Computed values

Compound	Space group	System	Theory	Remark	Result
Ti5Si3O	P63/mcm	-	HSE	-	density of states within about 0.4 eV of the Fermi level 0.364 states/eV per atom; shear modulus (Hill average) 130.5 GPa; Young's modulus (Hill average) 315.6 GPa; elastic constant C11 368.3 GPa; elastic constant C12 113.5 GPa; elastic constant C13 81.05 GPa
Sc2NbSi2	P4/mbm	W-for-Nb substitution, 1-in-6 replacement	HSE	-	density of states within about 0.4 eV of the Fermi level 0.525 states/eV per atom
Sc3ZrCo8	R3m	Hf substituting for Sc (next to 12 Co, 1 Sc and 3 Zr), 1 in 9	HSEsol	-	density of states within about 0.4 eV of the Fermi level 0.704 states/eV per atom
KCd2Zn2As3(11-20) surface	R-3m	8.4 Å thick film	HSE	-	mean distance to the nearest neighbour 2.619 Å; distance between the film's outermost nuclei 6.962 Å; shortest distance between two atoms 2.364 Å
Rb2SrSn2S4	C2/m	-	evGW0@PBEsol	-	calculated band gap 1.83 eV
IrO3	R-3c	neutral O monovacancy, in the oxygen-rich limit, using a cell of 32 atoms	LDA	doubtful: it includes the strain energy of another functional's geometry	formation energy 3.04 eV
Fe2GeO5	Cmcm	-	r²SCAN	-	lattice constant a 3.722 Å; lattice constant b 9.854 Å; lattice constant c 9.705 Å; density 4.933 g/cm³; mean distance to the nearest neighbour 1.888 Å; shortest distance between two atoms 1.828 Å
In2Al5As6Sb	Cm	neutral Al on the As site (site 1 of 6), supercell of 42 atoms	EV93	doubtful: the moment doesn't fit the electron count, so bands are partly filled on this k-mesh	net spin moment of the cell 1.453 μB; largest spin moment on one atom 0.115 μB
La3In2Ge	P-3m1	(10-10) surface, 9.3 Å film	PET-MAD-S 1.6 (machine-learned potential)	-	surface energy 0.91 J/m²
gray As	-	substitutional Si atom, 1-in-54 replacement	PBEsol+D3	doubtful: it includes the strain energy of another functional's geometry	substitution energy -0.18 eV
SnTaO3(100) surface	C2	10.3 Å thick film	r²SCAN	-	surface energy 0.74 J/m²
VRuTe3	R-3	-	AM05	-	density of states within about 0.4 eV of the Fermi level 0.685 states/eV per atom; spin polarisation near the Fermi level 41.41 %; largest spin moment on one atom 1.948 μB